Computed values

Formula; Symmetry; Case; Functional; Average DOS within approximately ±0.4 eV of the Fermi level [states/eV per atom]
MgRh2In; P4/mmm; neutral antisite indium on the rhodium sublattice, supercell of 32 atoms; HISS; 0.176
linzhiite (FeSi2); -; ruthenium-for-silicon substitution, 1 of 16 replaced; DFT-r2SCAN; 0.365